DFT results

amorphous C$_{28}$H$_{9}$N$_{9}$Si$_{54}$ (mass density 2.366 g cm⁻³) by r2SCAN with HSE06's shift (remark: a learned potential made the glass; this method failed a lab check: refractive index) -> index of refraction at 633 nm 2.952
amorphous Hf$_{0.87}$Mg$_{0.13}$O$_{1.22}$N$_{0.43}$ by r2SCAN (remark: a learned potential made the glass) -> total dielectric constant (electronic + ionic) 22.4
amorphous H$_{9}$Si$_{91}$ (mass density 2.226 g cm⁻³) by r2SCAN+rVV10 (remark: a learned potential made the glass) -> elastic modulus 104 GPa, average bond length 2.357 Å, ΔE$_{form}$ 0.262 eV per atom, hydrostatic pressure P 0.013 GPa
amorphous Sn$_{10}$Ge$_{26}$Se$_{64}$ (at.%) by r2SCAN with HSE06's shift (remark: a learned potential made the glass; this method failed a lab check: Tauc gap, between like materials) -> calculated Tauc gap 1.29 eV